Within PBEsol, ruthenium atoms randomly occupying tungsten lattice sites in tungsten in Im-3m, no. 229 (3.0 for every 100 atomic sites of the perfect crystal) is found to have an rms displacement u_rms of atoms from their lattice sites of 0.02 Å and a max. principal strain vs. ideal crystal of equal volume, any cell, ±2 % points of 0.1 %.

Within PBEsol, silicon atoms randomly occupying aluminum lattice sites in nickel monoaluminide in Pm-3m, no. 221 (defect-to-lattice-site ratio 11.8:100, corresponding to 24% of the aluminum positions) is found to have an rms displacement u_rms of atoms from their lattice sites of 0.08 Å and a max. principal strain vs. ideal crystal of equal volume, any cell, ±2 % points of 0.4 %.

Randomly placed Rh atoms on Cu sites in CuAl2 in I4/mcm (11.9 per 100 lattice sites, or 36% of the Cu sites) was studied in PBEsol, where its rms displacement u_rms of atoms from their lattice sites equals 0.09 Å and its max. principal strain vs. ideal crystal of equal volume, any cell, ±2 % points equals 2.0 %.

Anti-site disordering in molybdenum disilicide in I4/mmm, no. 139 (chemical long-range order 0.50 (1 ordered, 0 random), spin-polarized from a ferromagnetic start) was studied in PBEsol (remark: the lattice partly rebuilt itself on relaxing; a cell changed shape, which a film might not allow; relaxed without spin), where its rms displacement u_rms of atoms from their lattice sites equals 0.50 Å and its max. principal strain vs. ideal crystal of equal volume, any cell, ±2 % points equals 3.7 %.

Within PBEsol, randomly placed Cu atoms on Co sites in CoSi2 in Fm-3m (5.8 per 100 lattice sites, or 17% of the Co sites) is found to have an rms displacement u_rms of atoms from their lattice sites of 0.05 Å and a max. principal strain vs. ideal crystal of equal volume, any cell, ±2 % points of 0.3 %.

Iridium atoms randomly occupying rhodium lattice sites in rhodium metal in Fm-3m, no. 225 (5.8 for every 100 atomic sites of the perfect crystal) was studied in PBEsol, where its rms displacement u_rms of atoms from their lattice sites equals 0.00 Å and its max. principal strain vs. ideal crystal of equal volume, any cell, ±2 % points equals 0.1 %.

Within PBEsol, anti-site disordering in purple gold in Fm-3m, no. 225 (S_LRO = 0.00, versus 1 for the ordered crystal and 0 for random site occupancy) (remark: the lattice partly rebuilt itself on relaxing; a cell changed shape, which a film might not allow; not fully relaxed) is found to have an rms displacement u_rms of atoms from their lattice sites of 0.89 Å and a max. principal strain vs. ideal crystal of equal volume, any cell, ±2 % points of 4.6 %.

Arsenic atoms randomly occupying molybdenum lattice sites in molybdenum in Im-3m, no. 229 (3.0 for every 100 atomic sites of the perfect crystal) was studied in PBEsol, where its rms displacement u_rms of atoms from their lattice sites equals 0.02 Å and its max. principal strain vs. ideal crystal of equal volume, any cell, ±2 % points equals 0.1 %.

Within PBEsol, tungsten atoms randomly occupying iridium lattice sites in iridium in Fm-3m, no. 225 (2.9 for every 100 atomic sites of the perfect crystal) is found to have an rms displacement u_rms of atoms from their lattice sites of 0.02 Å and a max. principal strain vs. ideal crystal of equal volume, any cell, ±2 % points of 0.1 %.

Within PBEsol, silver atoms randomly occupying tantalum lattice sites in tantalum metal in Im-3m, no. 229 (12.0 for every 100 atomic sites of the perfect crystal) is found to have an rms displacement u_rms of atoms from their lattice sites of 0.06 Å and a max. principal strain vs. ideal crystal of equal volume, any cell, ±2 % points of 0.7 %.

Within PBEsol, nickel atoms randomly occupying titanium lattice sites in titanium disilicide in Fddd, no. 70 (defect-to-lattice-site ratio 11.9:100, corresponding to 36% of the titanium positions) is found to have an rms displacement u_rms of atoms from their lattice sites of 0.18 Å and a max. principal strain vs. ideal crystal of equal volume, any cell, ±2 % points of 2.0 %.

Randomly placed Zr atoms on Si sites in NiSi in Pnma (3.1 per 100 lattice sites, or 6% of the Si sites) was studied in PBEsol (remark: many defects may have changed form on relaxing), where its rms displacement u_rms of atoms from their lattice sites equals 0.20 Å and its max. principal strain vs. ideal crystal of equal volume, any cell, ±2 % points equals 2.0 %.

Iodine atoms randomly occupying aluminum lattice sites in aluminum in Fm-3m, no. 225 (5.8 for every 100 atomic sites of the perfect crystal) was studied in PBEsol (remark: the lattice partly rebuilt itself on relaxing; a cell changed shape, which a film might not allow), where its rms displacement u_rms of atoms from their lattice sites equals 0.93 Å and its max. principal strain vs. ideal crystal of equal volume, any cell, ±2 % points equals 12.1 %.